First-principles data

Compound & Space group & Case & Method & Result \\
\hline
Pb$_{3}$S$_{2}$Se & I4/mmm & +2.4% (001) biaxial strain, out-of-plane dimension fixed & SevenNet-l3i5 (machine-learned potential) & total energy per atom referenced to zero strain 11.84 meV per atom; average in-plane normal stress (+ tensile, − compressive) 2.641 GPa \\
HfSSe & P3m1 & sheared by +3% between the [1$\bar{1}$00] and [11$\bar{2}$0] axes & LDA & total energy per atom referenced to zero strain 3.529 meV per atom; shear stress σ$_{s}$ 1.716 GPa \\
Ga$_{3}$NAs$_{2}$ & P3m1 & uniaxially strained by +1% along [0001], zero transverse strain & MACE-MPA-0 (machine-learned potential) & total energy per atom referenced to zero strain 0.882 meV per atom; uniaxial stress σ (positive in tension) 1.432 GPa \\
alpha-titanium & - & +1.5% (0001) biaxial strain, out-of-plane dimension fixed & GFN1-xTB (tight binding) & total energy per atom referenced to zero strain 11.82 meV per atom; average in-plane normal stress (+ tensile, − compressive) 5.029 GPa \\
forsterite (magnesium orthosilicate) & - & uniaxial [100] strain of -4.5% & PET-OMat-S (machine-learned potential) & total energy per atom referenced to zero strain 11.40 meV per atom; uniaxial stress σ (positive in tension) -7.621 GPa \\
Zr$_{5}$C$_{2}$N$_{3}$ & R$\bar{3}$m & -0.75% equibiaxial strain in (0001) & PET-MAD-S 1.6 (machine-learned potential) & total energy per atom referenced to zero strain 1.961 meV per atom; average in-plane normal stress (+ tensile, − compressive) -3.352 GPa \\
CuSrSb & P6$_{3}$/mmc & uniaxially strained by +2% along [0001], zero transverse strain & PET-MAD-S 1.6 (machine-learned potential) & total energy per atom referenced to zero strain 2.246 meV per atom; uniaxial stress σ (positive in tension) 1.511 GPa \\
YTaO4 & P21 & +1% biaxial strain in the (001) plane & PET-OMat-S+D3(BJ) (machine-learned potential) & total energy per atom referenced to zero strain 2.627 meV per atom; average in-plane normal stress (+ tensile, − compressive) 3.482 GPa \\